Calculated properties

[HSE06] Hf1 N5 Ti2 Zr2 (space group I4mm), neutral V(Ti) (site 1 of 2), 50-site supercell: density of states within about 0.4 eV of the Fermi level = 0.276 states/eV per atom